DFT results

| formula | case | method | remark | lowest defect formation energy over all sites, charge state +2 [eV] | lowest defect formation energy over all sites, charge state 0 [eV] |
|---|---|---|---|---|---|
| oxygen vacancy in amorphous In–Ga–Zn–O (In:Ga:Zn = 1:3:2) | EF at CBM, ½O2 as reference state, 168-atom structure no. 7 | r2SCAN | a learned potential made the glass; not checked against measurements | 2.99 | 2.48 |